Simulation summary

At the transition-state theory on ωB97M-V//r2SCAN+rVV10 level, the reaction H* + H* → H2(g) (recombinative desorption) at the two atoms of one dimer (Si-H and Si-H) on hydrogen-covered silicon (001)-2×1 surface with a single subsurface germanium atom immediately under the reacting site (surface cell area 2.36 nm²) (remark: r2SCAN+rVV10 missed its lab check on barriers) shows a log k (base 10, s⁻¹), 400 °C of -8.0, a log k (base 10, s⁻¹), 600 °C of -3.0, a log k (base 10, s⁻¹), 800 °C of 0.0 and a log k (base 10, s⁻¹), 1000 °C of 2.2.

According to HSE06 on r2SCAN+rVV10 geometries, layered hexagonal (held flat) ZnO with Mg on 50% of the cation sites (clamped to the wurtzite phase's (0001) plane at -3% biaxial strain, one quasi-random Zn24Mg24O48 cell) (remark: not checked against measurements) has a valence-band edge referenced to that of the wurtzite film, with anion-site alignment of 0.11 eV and a lowest unoccupied eigenvalue with the wurtzite film's set to zero (anion alignment) of -0.06 eV.

At the LAK + Boltzmann transport with a constant mean free path level, Nb3Si (I-4) (after r2SCAN structural relaxation) (remark: the same calculation in r2SCAN missed its lab check; a component's sign depends on the scattering that is assumed) shows a 295 K ordinary Hall coeff. (low field, B along a, − for electrons, + for holes) of -0.479 ×10⁻¹⁰ m³/C, a normal Hall coefficient at 295 K in a weak magnetic field parallel to c (negative for n-type conduction) of 0.247 ×10⁻¹⁰ m³/C and an ordinary Hall effect (OHE) coefficient averaged over orientations at 295 K (weak field, negative for electrons) of -0.237 ×10⁻¹⁰ m³/C.

According to r²SCAN, an In atom (bonded to 6 O; to 5 O without the defect; 2.89 Å from the defect) at an O vacancy (charge +2; the missing O was bonded to 3 In; nearest metals In at 2.2 Å, In at 2.9 Å, In at 3.0 Å, Zn at 3.1 Å and Ga at 3.6 Å) in amorphous 2:1:2 indium-gallium-zinc oxide (remark: not checked against measurements; a learned potential made the glass; without the cell's charged background, about 0.2 eV higher per unit of positive charge; with the core hole its sign may differ) has an initial-state indium 1s core-electron binding energy minus its mean value in the film without defects of 0.37 eV and an In 1s binding energy shift without final-state effects, relative to the same atom in the absence of the defect of 0.57 eV.

At the LAK on r2SCAN geometries level, an O atom (neighbours Ga at 1.87 Å (which has 4 O), Zn at 2.00 Å (2 O), Zn at 2.09 Å (4 O), In at 2.23 Å (6 O); 2.92 Å from the defect) at an O vacancy (charge +1; the missing O was bonded to 1 Ga and 2 Zn; nearest metals Zn at 1.8 Å, Zn at 2.6 Å, Ga at 3.5 Å, Zn at 3.6 Å and Zn at 3.6 Å) in InGaZnO4 in the amorphous state (remark: a learned potential made the glass; it may ionize in a larger cell; this form is never the stable one in HSE06) shows a s-orbital spin population in the atom's PAW sphere of 0.008 electrons and an on-site p spin magnetisation within the PAW radius of 0.047 electrons.

At the LDA level, anatase TiO2 with 1 Gd for Ti and 1 interstitial H in 8 formula units (lowest arrangement found, stress-free, space group P1, the ideal anatase cell's axes a ≤ b) (remark: the same calculation in PBEsol on the r2SCAN+rVV10 structure missed its lab check) shows a high-frequency dielectric constant along a of 5.94, a relative permittivity at optical frequencies for E ∥ b of 6.32 and an ε∞ along c of 5.69.

At the ωB97M-V/SMD//B3LYP-D4 level, the first transition state in the aqueous cleavage of the Si-O bond of Si(CH3)2F-OSiH3 (a cluster model of a low-k organosilicate) by water (3 further explicit waters, in pure water, associative path; at this point: Si-O forms and 2 H transfers) shows a bond order (Wiberg) of the Si–O linkage to the departing fragment of 0.63, an IAO-derived charge of the silicon center of 1.69 e, an IAO charge on the leaving O of -0.98 e and a Wiberg bond order of the Si–O bond being formed of 0.50.

At the transition-state theory on optB88-vdW//r2SCAN+rVV10 level, the reaction O-[C3H9Si]* + TiBr4 → O-TiBr3* + [C3H9Si]Br at a full inhibitor layer of (dimethylamino)trimethylsilane (bound by SiMe3(NMe2) + H* → SiC3H9* + C2H7N; 0.7 per nm²) on model SiOCH: methylated a-SiO2, 2.8 Si-CH3 nm⁻², 1.4 OH nm⁻² (1.45 nm² periodic slab, gas held at 10 Pa) (remark: not checked against measurements; one patch of a glass that a learned potential made; the slab may have a lower form; with estimated vibrations) shows a log10 of the forward rate constant from the adsorbed state (s⁻¹) at 400 °C of -0.7.